Compound & Space group & Functional & Remark & Alloy formation enthalpy from the Pmma parent compounds NbRh and NbCo [meV/atom] \\
\hline
monoclinic Nb2CoRh & C2/m, #12 & HSE12s+SOC & doubtful: it includes the strain energy of another functional's geometry & 26.06 \\